DFT results

r2SCAN+rVV10 gives CrSi₂(101̄0) (P6₂22) covered by MgRh₂O₄(110) (Fd3̄m) a closest atomic contact across the interface of 1.62 Å. r2SCAN+rVV10 predicts that Fm-3m Ag(111) on Fm-3m CaF2(111) has a closest atomic contact across the interface of 2.69 Å and an interface dipole potential of 0.68 eV. r2SCAN+rVV10 predicts that Pm-3m ZrIr3(100) on Fm-3m MgS(100) has a closest atomic contact across the interface of 2.46 Å and an interface dipole potential of 2.06 eV. r2SCAN+rVV10 gives Bi₁₂SiO₂₀(110) (I23) covered by Ti₅Si₃(101̄0) (P6₃/mcm) a closest atomic contact across the interface of 1.90 Å and an interface dipole potential of -0.92 eV. r2SCAN+rVV10 predicts that Rb₂SnCl₆(100) (Fm3̄m) covered by Ni₂Si(100) (Pnma) has a closest atomic contact across the interface of 2.37 Å and an interface dipole potential of 1.45 eV. r2SCAN+rVV10 gives MgTiO₃(011̄2) (R3̄) covered by PrHg(110) (Pm3̄m) a closest atomic contact across the interface of 2.34 Å and an interface dipole potential of 0.36 eV. r2SCAN+rVV10 predicts that Pm-3m TbZn(110) on Cm AlGa3N4(010) [wurtzite (11-20)] has a closest atomic contact across the interface of 2.17 Å and an interface dipole potential of -0.74 eV. r2SCAN+rVV10 predicts that Ca₂Ta₂O₇(100) (Fd3̄m) covered by Nb₃B₄(001) (Immm) has a closest atomic contact across the interface of 1.98 Å and an interface dipole potential of -1.07 eV. r2SCAN+rVV10 gives Zr₃GeO₈(103) (I4̄2m) covered by TiSi₂(111) (Fddd) a closest atomic contact across the interface of 1.69 Å and an interface dipole potential of 0.14 eV. r2SCAN+rVV10 predicts that GeTe(110) (Fm3̄m) covered by Ag₃Sn(100) (Pmmn) has a closest atomic contact across the interface of 2.77 Å and an interface dipole potential of 0.04 eV. r2SCAN+rVV10 predicts that HfS₂(0001) (P3̄m1) covered by NdGa₂(0001) (P6/mmm) has a closest atomic contact across the interface of 2.67 Å and an interface dipole potential of -1.59 eV. r2SCAN+rVV10 predicts that GeTe(112̄0) (R3m) covered by HfSi₂(010) (Cmcm) has a closest atomic contact across the interface of 2.43 Å and an interface dipole potential of -0.23 eV. r2SCAN+rVV10 predicts that MoS₂(0001) (R3m) covered by Ta₂N(0001) (P3̄1m) has a closest atomic contact across the interface of 2.46 Å and an interface dipole potential of -0.06 eV. r2SCAN+rVV10 predicts that NiO(100) (Fm3̄m) covered by CuAl₂(101) (I4/mcm) has a closest atomic contact across the interface of 1.84 Å and an interface dipole potential of 0.94 eV. r2SCAN+rVV10 gives SrS(100) (Fm3̄m) covered by Ta₂Se(001) (P4/nmm) a closest atomic contact across the interface of 3.37 Å and an interface dipole potential of 0.24 eV. r2SCAN+rVV10 gives ZnGeP₂(101) (I4̄2d) covered by Cd(101̄0) (P6₃/mmc) a closest atomic contact across the interface of 2.58 Å and an interface dipole potential of -0.53 eV. r2SCAN+rVV10 predicts that C2/c Pd5B2(100) on R-3c Fe2O3(01-12) has a closest atomic contact across the interface of 1.37 Å and an interface dipole potential of 0.22 eV. r2SCAN+rVV10 predicts that TbAsO₄(100) (I4₁/amd) covered by PtSi(100) (Pnma) has a closest atomic contact across the interface of 1.72 Å and an interface dipole potential of 0.63 eV. r2SCAN+rVV10 predicts that InSe(0001) (R3m) covered by PtIn₂(111) (Fm3̄m) has a closest atomic contact across the interface of 3.02 Å and an interface dipole potential of -0.15 eV. r2SCAN+rVV10 gives Y₂SiO₅(111̄) (C2/c) covered by NiAs(101̄0) (P6₃/mmc) a closest atomic contact across the interface of 1.82 Å and an interface dipole potential of 1.73 eV. r2SCAN+rVV10 gives Fm-3m Ag(111) on C2/m AlNbO4(110) a closest atomic contact across the interface of 2.41 Å and an interface dipole potential of 0.03 eV. r2SCAN+rVV10 gives I4/mmm WSi2(001) on Im-3 IrSb3(110) a closest atomic contact across the interface of 2.25 Å. r2SCAN+rVV10 gives Si₃N₄(101̄0) (P31c) covered by IrSb₃(110) (Im3̄) a closest atomic contact across the interface of 2.10 Å. r2SCAN+rVV10 gives Ga₂O₃(101̄1) (R3̄c) covered by V₃Sn(100) (Pm3̄n) a closest atomic contact across the interface of 1.98 Å and an interface dipole potential of -1.06 eV. r2SCAN+rVV10 predicts that SnSe(010) (Cmcm) covered by Gd₂BiO₂(001) (I4/mmm) has a closest atomic contact across the interface of 2.98 Å and an interface dipole potential of 0.36 eV. r2SCAN+rVV10 gives P-6m2 MoP(0001) on P63/mmc WS2(0001) a closest atomic contact across the interface of 2.43 Å and an interface dipole potential of -0.29 eV. r2SCAN+rVV10 predicts that Ba₂PCl(101̄4) (R3̄m) covered by NbO(100) (Pm3̄m) has a closest atomic contact across the interface of 2.46 Å and an interface dipole potential of 1.05 eV. r2SCAN+rVV10 predicts that AlTaO₄(010) (Pbcn) covered by NiAl(110) (Pm3̄m) has a closest atomic contact across the interface of 1.89 Å and an interface dipole potential of 1.07 eV. r2SCAN+rVV10 gives I4/mmm ZrH2(101) on F-43m BAs(111)B a closest atomic contact across the interface of 2.36 Å and an interface dipole potential of -0.71 eV. r2SCAN+rVV10 gives ZrO₂(111) (Fm3̄m) covered by LaSe(100) (Fm3̄m) a closest atomic contact across the interface of 2.36 Å and an interface dipole potential of -0.83 eV. r2SCAN+rVV10 predicts that InN(101̄0) (P6₃mc) covered by Hf₃Si₂(100) (P4/mbm) has a closest atomic contact across the interface of 2.01 Å and an interface dipole potential of -0.99 eV. r2SCAN+rVV10 gives P6/mmm SrAg5(10-10) on Pbca PdSe2(001) a closest atomic contact across the interface of 2.64 Å and an interface dipole potential of -1.63 eV.